When a surface O atom (bonded to Mo of the adsorbate; accepting an H bond from O; 1.4 Å above the adsorbate-free surface's top heavy atom) beside the adsorbed product of the step O-H* + MoF6 → O-MoF5* + HF on OH-terminated m-HfO2(-111) (terminal OH: 2.3 nm⁻², bridging OH: 2.3 nm⁻²) (surface coverage 0.76 nm⁻²) is calculated with r²SCAN+rVV10 (remark: the product may have lower forms), the distance from surface O to the bonded Mo atom of the adsorbate is 1.67 angstrom and the H···A distance as acceptor A in O–H···A is 1.96 angstrom. We ran r2SCAN meta-GGA on a Re_Co center in CoSi2 (#225) and found that its defect relaxation volume (192-site supercell) is 9.7 Å3, its distance from the point-defect atom to the closest silicon atom is 2.35 angstrom, its off-center displacement of the Re defect atom is 0.44 angstrom and its QTAIM charge of the Re defect atom is -1.37 e. We ran rev-vdW-DF2 on the elementary step cyclo[CCHCHCHCH]* ⟶ cyclo[CCCHCHCH]* + H* on the Al-terminated (001) facet of θ-phase CuAl2 (remark: the surface itself rearranges) and found that its C-H bond length in the transition state (breaking bond) is 1.60 angstrom, its TS imaginary mode frequency with a frozen slab (absolute value) is 1046 1/cm, its net Bader charge of the adsorbate at the transition state is -2.30 e and its ZPE correction to the forward barrier is -0.20 eV. We ran RPBE on pseudomorphic W/Pt(100) (remark: the same calculation in r2SCAN+rVV10 missed its lab check on wetting) and found that its layer 1 addition energy per atom, relative to the equilibrium bulk metal (negative: wets) is 0.77 eV, its film growth energy per atom for monolayer 2, referenced to the relaxed bulk metal is -0.01 eV, its film growth energy per atom for monolayer 3, referenced to the relaxed bulk metal is 0.51 eV, its change in surface free energy from the first ML at 0 K, with the metal chemical potential set to the bulk metal is 1.54 J/m^2, its per-atom atomization energy of the first adsorbed monolayer, to free atoms and the bare substrate is 6.89 eV and its subsurface burial energy of the first monolayer, per atom (negative if burial is favored) is -1.82 eV. We ran r²SCAN+rVV10 on initially adsorbate-free anatase TiO2(101) with 0.9 × 10¹⁴ O atoms/cm² replaced, 2 F for each O (1.16 nm² surface cell) and found that its broken back-bond count per simulation cell is 0.0. When the 96 O atoms in amorphous In-Ga-Zn-O (In:Ga:Zn = 1:3:2) (quenched structure 2, no defects) is calculated with LAK on r²SCAN geometries (remark: such values missed their lab check; a learned potential made the glass), the mean absolute ¹⁷O NQCC (C_Q) over all O nuclei is 4.01 MHz, the mean absolute ¹⁷O quadrupolar coupling constant C_Q over the 67 sites coordinated by 3 metal atoms is 4.61 MHz and the mean absolute ¹⁷O quadrupolar coupling constant C_Q over the 29 sites coordinated by 4 metal atoms is 2.63 MHz. When gaseous LaBr3 (name: lanthanum tribromide) is calculated with ωB97M-V//ωB97X-D3(BJ), the ΔE for cation relaxation from the neutral equilibrium structure is -1.14 eV and the ΔE for anion relaxation from the neutral equilibrium structure is -0.14 eV. When the bcc niobium (774)/(558) grain boundary (Σ3, asymmetric tilt about [1-10]) is calculated with LAK + Landauer transport (remark: the same calculation in r2SCAN missed its lab check; may depend on the cell's size), the specific resistance (resistance × area) is 0.731 fΩ m², the mean probability of electron backscattering into the (774) grain for incidence from that grain is 57.4 %, the mean probability of electron backscattering into the (558) grain for incidence from that grain is 57.5 % and the areal Landauer conductance is 0.7862 ×10¹⁵ S/m².